{"compound": "gas-phase dissociative ionization e⁻ + Si(OMe)2(OiPr) → Si(OMe)2⁺ + OiPr + 2 e⁻", "method": "B2GP-PLYP-D3(BJ)//ωB97X-D3(BJ)", "remark": "not checked against measurements", "thermodynamic threshold (T = 0 K) [eV]": 11.37}
{"compound": "hexagonal LaRu₃B₂", "space_group": "#191", "system": "geometry optimized at the r²SCAN level", "method": "PBEsol + Boltzmann transport with a constant mean free path", "remark": "the same calculation in r2SCAN missed its lab check", "n_H(295 K) from the magnitude of the mean Hall coefficient [×10²² cm⁻³]": 6.92, "μ_H(295 K) per nm of mean free path [cm2/V·s]": 0.845}
{"compound": "cubic silicon (Si)", "space_group": "#227", "system": "Al on Si's site at the intrinsic stacking fault on (111), defect charge 0, associated carrier present (high-doping regime), vs. its site in the bulk", "method": "r2SCAN (VASP)", "remark": "not checked against measurements", "E_site at d = 0.4 Å from the fault center (hexagonal layer) [eV]": -0.136, "E_site at d = 2.8 Å from the fault center (hexagonal layer) [eV]": -0.096, "site energy ΔE in a cubic (ABC) stacking environment, 3.6 Å from the central plane of the planar defect [eV]": -0.081, "site energy ΔE in a cubic (ABC) stacking environment, 5.9 Å from the central plane of the planar defect [eV]": -0.024, "site energy ΔE in a cubic (ABC) stacking environment, 9.8 Å from the central plane of the planar defect [eV]": -0.005}
{"compound": "cubic aluminum (Al)", "space_group": "#225", "system": "vacancy-assisted diffusion of substitutional vanadium on aluminum sites, path: the lowest for long-range travel", "method": "RPBE", "remark": "the same calculation in PBEsol missed its lab check", "lowest eigenvalue of the saddle-point elastic dipole tensor relative to the orientation-averaged ground state (positive for lattice expansion) [eV]": -0.8, "ΔP_2 (ΔP_1 ≤ ΔP_2 ≤ ΔP_3), principal values of the saddle-point elastic dipole minus the orientation-averaged ground-state dipole, positive = expansive [eV]": 2.2, "highest principal value of the activation elastic dipole tensor (saddle point minus orientation-averaged ground state, positive for expansion) [eV]": 7.7}
{"compound": "the reaction CH2CCH* + O* → CH2CC* + OH* on Mo(111)", "method": "r2SCAN+rVV10//rev-vdW-DF2", "remark": "not checked against measurements", "Δ_rE for separately adsorbed species [eV]": 0.24}
{"compound": "SnO₂:Ta (P42/mnm, 6.25% of the Sn sublattice, [Ta] = 1.7×10²¹ cm⁻³)", "system": "neutral dopants on a regular lattice, r2SCAN cell of the dopant-free crystal, SOC off", "method": "HSE06 on r2SCAN geometries", "remark": "this method missed its lab check; the Fermi level is uncertain", "Fermi energy measured from the top of the valence band [eV]": 4.388, "increase in the optical gap ΔE_g,opt [eV]": 1.797}
{"compound": "beta-silicon nitride", "system": "interstitial hydrogen neighboring substitutional titanium on the silicon site (Hᵢ–Ti_Si), charge +1, atom: N with 1 H at 1.07 Å, 2 Si at 1.78 to 1.79 Å and 1 Ti at 2.00 Å, 1.1 Å from the defect", "method": "HSE06 ΔSCF on r2SCAN geometries", "remark": "such values missed their lab check", "N 1s binding energy shift with respect to the corresponding site in the pristine bulk [eV]": 1.66, "N 1s XPS chemical shift vs. the mean of all nitrogen sites in the defect-free crystal [eV]": 1.36}
{"compound": "single Ru adatom on Mg-substituted Cu(111) (Mg in 1/4 of the top layer)", "method": "r2SCAN+rVV10", "remark": "functionals disagree on its spin; the added element's arrangement is assumed", "shortest interatomic distance to Cu at the equilibrium adsorption site (lowest in energy) [Å]": 2.42, "adatom z coordinate at its ground-state site, with the clean surface's topmost atom at z = 0 [Å]": 1.17, "Bader charge at the most stable site [e]": -0.66, "absolute Hirshfeld spin moment of the adatom at its most stable site [μ_B]": 1.94}
{"compound": "monoclinic HfO2", "space_group": "P21/c", "system": "F on O's site next to N on O's site, in its lowest form at each charge", "method": "r²SCAN", "remark": "not checked against measurements", "relaxation volume ΔV_rel of the -1 charge state, Fermi energy at the valence band edge [Å^3]": 5.1, "V_rel (q = -1, E_F = CBM) [Å^3]": 4.2}
{"compound": "an isolated pair of neutral O and Tl atoms", "system": "lowest electronic state found, the interaction energy over the bare nuclei's repulsion", "method": "scalar-relativistic r2SCAN", "remark": "not checked against measurements", "screening function χ at an internuclear separation of 0.5 Å": 0.0544, "screening function χ at an internuclear separation of 0.6 Å": 0.0362, "screening function χ at an internuclear separation of 0.7 Å": 0.0245}
{"compound": "RuO₃(OH)* → RuO₃* + OH* on Ru(101̄5)", "method": "r2SCAN+rVV10//rev-vdW-DF2", "remark": "the same calculation in rev-vdW-DF2 missed its lab check", "activation energy (E_a) relative to the adsorbed reactant state [eV]": 0.30}
{"compound": "reaction of SiCl(CH₃)₃ with SiH₄ to form CH₃Si(CH₃)₂SiH₃ and HCl in the gas phase", "method": "transition-state theory with Eckart tunneling on CCSD(T)//ωB97X-D3(BJ)", "remark": "not checked against measurements", "log₁₀[k_∞(100 °C)/(cm³ molec⁻¹ s⁻¹)]": -48.3, "log₁₀[k_∞(200 °C)/(cm³ molec⁻¹ s⁻¹)]": -40.7, "log₁₀[k_∞(300 °C)/(cm³ molec⁻¹ s⁻¹)]": -35.7, "log₁₀[k_∞(400 °C)/(cm³ molec⁻¹ s⁻¹)]": -32.2}
{"compound": "orthorhombic disilicon dinitride oxide (Si₂N₂O)", "space_group": "#36", "system": "nitrogen vacancy defect neighboring oxygen on the nitrogen site (VN–ON), lowest formation energy configuration for each q", "method": "DD-r2SCAN", "remark": "not checked against measurements", "transition level ε(0/-) measured from the VBM [eV]": 6.22, "∂(ε(0/-1) − E_VBM)/∂P [meV/GPa]": 39, "pressure coefficient of the energy separation from the (0/-1) level up to the CBM [meV/GPa]": 24}
{"compound": "the aqueous equilibrium [Pt(H2O)4]²⁺ + CH2N5⁻ ⇌ [Pt(CH3N5)(OH)(H2O)2]⁺ + H2O", "system": "ligand, in any protonation state: 5-aminotetrazolate", "method": "PBE0-D3(BJ)/SMD//B3LYP-D4 with no outer waters", "remark": "the same calculation in ωB97M-V/SMD missed its lab check; the method's mean absolute error on like measurements is 8.8 log units", "log10 of the association constant at 25 °C": 25.0}
{"compound": "NaCl-type AlN with calcium substituting for 8.33% of the cations and oxygen for 8.33% of the anions", "system": "no applied stress, one SQS realization with cell contents Al₄₄Ca₄N₄₄O₄", "method": "r2SCAN+rVV10", "volume/cation [Å^3]": 17.36}
{"compound": "AlN in the flat-layer P6_3/mmc-type hexagonal structure (planarity imposed), 4.17% of cation sites occupied by B", "system": "epitaxially strained to the (0001) plane of the wurtzite phase at +2% biaxial strain, single Al₄₆B₂N₄₈ SQS", "method": "r²SCAN", "remark": "not checked against measurements", "a [Å]": 3.148, "lattice parameter c [Å]": 4.376}
{"compound": "gas-phase dissociative ionization e⁻ + Co(CO)2(NO)(CNMe) → Co(CO)2(NO) + CNMe⁺ + 2 e⁻", "system": "CNMe: methyl isocyanide", "method": "r2SCAN-D4//ωB97X-D3(BJ)", "remark": "not checked against measurements", "thermodynamic threshold (T = 0 K) [eV]": 13.06}
{"compound": "amorphous gallium zinc oxide with an atomic Ga:Zn ratio of 1:5", "system": "Zn atom (bonded to 5 O; to 4 O without the defect; 3.98 Å from the defect) at an O vacancy holding one H (charge +1; as H on metal; the missing O was bonded to 2 Ga and 1 Zn; nearest metals Ga at 1.7 Å, Zn at 1.8 Å, Ga at 3.0 Å, Zn at 3.5 Å and Zn at 3.5 Å)", "method": "r²SCAN", "remark": "such values missed their lab check; a learned potential made the glass; includes a lasting rearrangement of the glass", "⁶⁷Zn quadrupolar coupling constant C_Q [MHz]": -11.5, "EFG asymmetry parameter η": 0.47}
{"compound": "aqueous-phase scission of the silicon–oxygen bond in SiF₃-OSi(OH)₂F (a molecular model for SiO₂) by the OH⁻ ion", "system": "1 M etchant, 3 more waters treated explicitly, associative channel", "method": "PBE0-D3(BJ)/SMD//B3LYP-D4", "remark": "this method missed its lab check; the vibrations don't confirm a saddle", "Gibbs free energy of the first transition state (Si-O bond formation) relative to the separated reactants at 25 °C [kJ/mol]": -23.5}
{"compound": "amorphous Cu₅₀Zr₅₀ with one Cu atom replaced by Ru", "system": "site average", "method": "PBEsol on r2SCAN geometries", "remark": "not checked against measurements; a learned potential made the glass", "site-substitution energy against elemental bulk Ru and Cu [eV]": -0.48}
{"compound": "Sb substituting for Si at the coincidence interface of tetragonal MoSi2(110) with Si-terminated 3C-SiC(111)", "system": "one solute per 0.71 nm² of interface, lattice-matched at 4:9 surface cells with a 0.1° twist, mismatch strain of -2% and -2.3% taken up by SiC", "method": "GGA-PBEsol", "remark": "not checked against measurements; an idealized interface, with no sites tried inside the SiC", "ΔE_seg for the lowest-energy segregation site, bulk MoSi₂ substitutional reference (negative = attractive) [eV]": -1.03}
{"compound": "α-quartz SiO2", "space_group": "P3221", "system": "N on O's site next to interstitial H, charge -1, spin 1/2, about C1 symmetry", "method": "HSE", "remark": "this charge is never the stable one", "sum of H atomic spin populations [electrons]": 0.28, "sum of N atomic spin populations [electrons]": 0.08, "sum of O atomic spin populations [electrons]": 0.32, "sum of Si atomic spin populations [electrons]": 0.32}
{"compound": "AlCl₃ on O-terminated TiN(111), with a full O layer occupying the next N layer's sites", "system": "molecular adsorption, coverage 1.08 nm⁻²", "method": "r2SCAN+rVV10", "remark": "an idealized termination; a bond of the surface opens", "shortest Cl(adsorbate)-Ti(surface) bond length [Å]": 2.35, "shortest Al(adsorbate)-O(surface) bond length [Å]": 1.80, "largest change in Al-Cl bond length on adsorption [Å]": 0.308}
{"compound": "substitutional Re on the W site in freestanding WSi₂N₄ monolayer", "method": "r2SCAN+rVV10", "most stable charge state for E_F at midgap [e]": 1}
{"compound": "amorphous InGaZnO4 of low density (5.24 g/cm³)", "system": "In atom (bonded to 6 O; 3.07 Å from the defect) at interstitial H (charge -1; as H on metal; nearest metals Zn at 1.7 Å, Zn at 1.8 Å, In at 3.1 Å, In at 3.4 Å and Zn at 3.7 Å)", "method": "r²SCAN", "remark": "such values missed their lab check, which had only other elements; a learned potential made the glass; the structure isn't a minimum in HSE06; usually not the lowest form at this charge; includes a lasting rearrangement of the glass", "C_Q (e²qQ/h) of ¹¹⁵In [MHz]": -150, "EFG asymmetry parameter η": 0.85}
{"compound": "clean Cr₂O₃(011̄2)", "system": "reaction Cr* + TiCl4(g) → [1 Ti in Cr's place, with 1 Cl adsorbed]* + CrCl3(g) at a top Cr atom (originally bonded to 5 O), 1.32 nm² slab cell", "method": "rev-vdW-DF2//r2SCAN+rVV10", "remark": "not checked against measurements", "energy of reaction for the conversion [eV]": -0.03}
{"compound": "non-crystalline Al₂O₃ with 7.2 surface OH groups per square nanometer", "system": "reaction O-H* + Mo(NtBu)2(NMe2)2 → O-Mo(NtBu)2(NMe2)* + HNMe2 (Mo(NtBu)2(NMe2)2 = bis(tert-butylimido)bis(dimethylamido)molybdenum), in-plane cell area 2.22 nm², pressure of the gas 10 Pa", "method": "transition-state theory on optB88-vdW//r2SCAN+rVV10", "remark": "r2SCAN+rVV10 missed its lab check on sticking probabilities; includes a surface proton's move; no saddle was found; one patch of a glass that a learned potential made; the path is probably at a poor site; the slab has a lower form", "log10 of the net rate per site in s⁻¹ at 150 °C, ignoring competing reactions": 3.1, "log10 of the net rate per site in s⁻¹ at 250 °C, ignoring competing reactions": 2.6, "log10 of the net rate per site in s⁻¹ at 350 °C, ignoring competing reactions": 2.1, "log10 of the net rate per site in s⁻¹ at 450 °C, ignoring competing reactions": 1.8}
{"compound": "4H-silicon carbide", "space_group": "#186", "system": "substitutional fluorine on the carbon site (FC), polytype 4H, h site of the C sublattice, charge q = +1, relaxed geometry with off-site F, free-carrier scattering omitted, defect density 1e20/cm³, temperature 300 K, relaxation-time approx.", "method": "PBEsol (partly with r2SCAN force constants) + T-matrix and Boltzmann transport", "remark": "the same calculation in r2SCAN missed its lab check on dopants that give free carriers; the defect's scattering is probably a little low; from a small supercell, whose images affect the defect strongly; rough, as an atom is too loosely held to be harmonic", "frequency below which phonons carry 50% of the heat [THz]": 2.6, "phonon mean free path at 50% cumulative thermal conductivity [nm]": 1100}
{"compound": "gaseous WCpH2⁺", "system": "triplet, cation of: (cyclopentadienyl)dihydridotungsten", "method": "ωB97X-D3(BJ)", "angle between two W–H bonds [degrees]": 106}
{"compound": "substitutional Cl at the O site in a-InGaZnO with In:Ga:Zn = 3:1:1", "system": "O site, original bond lengths 1.87 Å (Ga) and 2.18, 2.25, 2.30 Å (In)", "method": "HSE06 (relaxed in HSE06)", "remark": "a learned potential made the glass; not checked against measurements; one site in one model", "energy of reaction of ½Cl₂ with the oxygen vacancy of charge 0 to give a filled site of charge +1 (Fermi level at the bottom of the conduction band, negative if energetically favourable) [eV]": -1.09, "energy of reaction of ½Cl₂ with the oxygen vacancy of charge +2 to give a filled site of charge +1 (Fermi level at the bottom of the conduction band, negative if energetically favourable) [eV]": -1.36}
{"compound": "orthorhombic Hf₀.₅Zr₀.₅O₂ sandwiched between W(001) electrodes", "system": "model's 20 Zr atoms bonded to seven O in the orthorhombic Hf0.5Zr0.5O2 in a stack", "method": "PBEsol on r2SCAN geometries", "remark": "atoms' shifts narrowly missed their lab check; one small model of the interface; the shift's zero is unsure by a few tenths of an eV", "mean initial-state Zr 3d binding-energy shift (relative to the mean line 3 to 5.5 Å from the metal in the orthorhombic Hf0.5Zr0.5O2) [eV]": 0.10, "lowest initial-state Zr 3d binding-energy shift (relative to the mean line 3 to 5.5 Å from the metal in the orthorhombic Hf0.5Zr0.5O2) [eV]": -0.36, "highest initial-state Zr 3d binding-energy shift (relative to the mean line 3 to 5.5 Å from the metal in the orthorhombic Hf0.5Zr0.5O2) [eV]": 0.45}
{"compound": "sublimation Zn2(C8H18NO)2(Et)2(s) → Zn2(C8H18NO)2(Et)2(g) (C8H18NO has SMILES CC(CC(C)(C)[O-])N(C)C)", "system": "molecular solid, space group: P1̄, formula units per primitive cell: 1", "method": "r2SCAN-D4//rev-vdW-DF2", "remark": "the same calculation in rev-vdW-DF2 missed its lab check on differences between like compounds", "static-lattice sublimation energy [kJ/mol]": 125.7, "sublimation enthalpy ΔH_sub at 298 K [kJ/mol]": 122.2, "DFT-D4 dispersion term in the electronic sublimation energy [kJ/mol]": 85.4}